DFT results

BrITeZr (R3m) by rVV10 (remark: without LO-TO splitting) -> top optical phonon 233 cm⁻¹
RhPdP (P4/nmm) by GGA-PBEsol (remark: without LO-TO splitting) -> top optical phonon 477 cm⁻¹
Br$_{3}$H$_{4}$MnN (P6$_{3}$) by PET-OMat-S (machine-learned potential) (remark: not the ground state; without LO-TO splitting) -> top optical phonon 3329 cm⁻¹
Cu$_{8}$Ta (I4/mmm) by SevenNet-0 (machine-learned potential) (remark: without LO-TO splitting) -> top optical phonon 203 cm⁻¹
nickeline (AsNi), +2.25% biaxial strain in the (0001) plane, other dimensions held by CHGNet 0.3.0 (machine-learned potential) (remark: without LO-TO splitting) -> top optical phonon 155 cm⁻¹
InNaO$_{2}$ (R$\bar{3}$m) by GGA-PBEsol (remark: without LO-TO splitting) -> top optical phonon 474 cm⁻¹
MgZn3Hg2Te6 (C2) by PET-OMat-S (machine-learned potential) (remark: without LO-TO splitting) -> top optical phonon 257 cm⁻¹
Ag$_{2}$MgSn (P4/mmm) by HISS (remark: without LO-TO splitting) -> top optical phonon 222 cm⁻¹